DFT results

We ran HSE06 hybrid DFT on a-HfO₂/a-Al₂O₃ interface with a nearby oxygen vacancy (at a depth of 0.5 Å in amorphous Al₂O₃ from interface 2, with 2 Al and 1 Hf nearest neighbors) (remark: one site in one model; a metastable level; the glass itself may hold the carrier; this method missed its lab check) and found that its (0/-1) charge transition level above the VBM of amorphous HfO₂ is 5.03 eV, its depth of the (0/-1) defect level below the conduction band edge of amorphous HfO₂ is 0.52 eV, its (0/-1) charge transition level above the VBM of amorphous Al₂O₃ is 4.81 eV, its depth of the (0/-1) defect level below the conduction band edge of amorphous Al₂O₃ is 0.63 eV, its (-1/-2) charge transition level above the VBM of amorphous HfO₂ is 4.89 eV and its depth of the (-1/-2) defect level below the conduction band edge of amorphous HfO₂ is 0.67 eV. We ran HISS on titanium substituting for hafnium near the interface of amorphous HfO₂ on amorphous SiO₂ (0.4 Å from interface 2 in a-HfO₂, coordinated by 7 O) (remark: one site in one model; includes a wider rearrangement of the stack; not converged with the cell's size; the same calculation in HSE06 missed its lab check) and found that its (-1/-3) charge transition level above the VBM of amorphous HfO₂ is 5.35 eV. When a-HfO₂/a-InGaZn₄O₇ interface with a nearby oxygen vacancy (at a depth of 4.0 Å in amorphous InGaZn₄O₇ from interface 2, with 1 Ga and 2 Zn nearest neighbors) is calculated with HSE06 hybrid DFT (remark: one site in one model; one charge is only metastable; the glass itself may hold the carrier; includes a wider rearrangement of the stack; not converged with the cell's size; a lower structure may be missing; this method missed its lab check), the (+2/0) charge transition level above the VBM of amorphous HfO₂ is 2.73 eV and the depth of the (+2/0) defect level below the conduction band edge of amorphous HfO₂ is 2.82 eV.